{"formula": "In2Cu4Mg3", "sg": "R-3m", "xc": "DFT (r2SCAN)", "calculated band gap E_g [eV]": 0.00}
{"formula": "WS2 with a MoS2 content of 20% and niobium doping of 10^16 cm⁻³, for a growth temperature of 700 °C and an anion share of 1", "xc": "r²SCAN", "log10 of the hole concentration in cm⁻³": 15.96, "supersaturation Δμ [eV]": -1.39}
{"formula": "NbPS", "sg": "Immm", "xc": "DFT-PBE", "ΔE_f [eV atom⁻¹]": -0.85}
{"formula": "zircon-type ZrSiO4", "xc": "DFT (r2SCAN)", "STH binding energy [eV]": 0.32, "self-trapped hole level depth [eV]": 1.27}
{"formula": "RhLa", "sg": "P6_3/mmc", "xc": "DFT-PBEsol", "volumetric mass density [g/cm^3]": 8.41, "N(E_F) [per eV per atom]": 0.32}
{"formula": "Sc6F11", "sg": "R-3m", "case": "(10-11)-oriented surface", "xc": "r²SCAN+rVV10", "γ_surf [J/m^2]": 0.05}
{"formula": "BaTl2F4", "sg": "I4/mmm", "xc": "a fit to the RPA's screening (on r²SCAN's bands)", "screening wave vector [Å⁻¹]": 1.25}
{"formula": "Sc8LiK7Cl16F16", "sg": "C2", "case": "(010)-oriented surface", "xc": "DFT (r2SCAN)", "γ_surf [J/m^2]": 0.27}
{"formula": "CdRb2O2", "sg": "Pbcn", "xc": "DFT (r2SCAN)", "volumetric mass density [g/cm^3]": 4.94, "decomposition energy ΔE_d (compound minus competing phases) [meV per atom]": -23, "cohesive energy of the solid [eV atom⁻¹]": 2.90}
{"formula": "LaGeSi", "sg": "I4_1md", "case": "(112)-oriented surface", "xc": "RPBE", "ΔE_ads of undissociated N2 at the RPBE level [eV]": -0.11}
{"formula": "double perovskite NbLa2LiO6", "case": "point defect V_O×, O-rich", "xc": "DFT (r2SCAN)", "E_form [eV]": 6.51}
{"formula": "Pt2Ir2Th3Ba", "sg": "Pmmn", "case": "(001)-oriented surface", "xc": "r²SCAN+rVV10", "γ_surf [J/m^2]": 0.35}
{"formula": "AlPdSm", "sg": "Pnma", "xc": "DFT (r2SCAN)", "ΔE_f [eV atom⁻¹]": -0.89}
{"formula": "Ag2BaSi2", "sg": "I4/mmm", "case": "(112)-oriented surface", "xc": "DFT-PBE", "γ_surf [J/m^2]": 0.64}
{"formula": "Lu3Y2Pt2In", "sg": "I4cm", "case": "interstitial H", "xc": "DFT (r2SCAN)", "binding energy E_b of one inserted H atom [eV]": 1.18, "volume occupied by a single inserted H atom [Å3]": -1.0, "change in total magnetization of the cell upon insertion of one H atom [Bohr magnetons]": -0.95}
{"formula": "ZrRb2O3", "sg": "Cmcm", "xc": "DFT (r2SCAN)", "weighted surface energy of the Wulff shape [J/m^2]": 0.47, "surface area fraction of the dominant form on the equilibrium crystal shape [%]": 50, "equilibrium morphology flatness": 1.01, "elongation of the equilibrium crystal shape": 1.75, "Wulff shape sphericity Ψ": 0.89, "ΔE_f (5 nm particle) [eV atom⁻¹]": -2.587}
{"formula": "Co4Bi2Ba4O13", "sg": "P1", "xc": "r²SCAN+U", "calculated band gap E_g [eV]": 1.62}
{"formula": "AuLiO2", "sg": "C2/m", "xc": "r²SCAN+rVV10", "magnetic moment per atom [μ_B/atom]": 0.00}
{"formula": "LaOS", "sg": "Cmce", "xc": "G0W0 from r²SCAN (with r²SCAN's spin-orbit coupling added)", "calculated spin-orbit-corrected G0W0 minimum direct gap [eV]": 3.87, "calculated difference between the direct and fundamental band gaps (G0W0+SOC) [eV]": 0.67}
{"formula": "K2NaAlO3", "sg": "Cmme", "xc": "hybrid DFT (HSE06)", "calculated band gap E_g [eV]": 4.76}
{"formula": "ScAlO3 perovskite", "sg": "Pnma", "case": "interstitial H", "xc": "DFT (r2SCAN)", "volume occupied by a single inserted H atom [Å3]": 4.9, "change in total magnetization of the cell upon insertion of one H atom [Bohr magnetons]": 1}
{"formula": "double perovskite MgBa2TeO6", "case": "compare: unasked", "xc": "BEEF-vdW", "energy of formation ΔE_f at the BEEF-vdW level [eV atom⁻¹]": -2.320, "standard deviation σ_BEEF of the formation energy E_f [eV atom⁻¹]": 0.248}
{"formula": "BiPO4", "sg": "I4_1/a", "xc": "DFT (r2SCAN)", "STH binding energy [eV]": 0.37, "self-trapped hole level depth [eV]": 1.55}
{"formula": "AlNa3Br6", "sg": "R3", "xc": "r²SCAN+rVV10", "volume [Å^3/atom]": 26.9}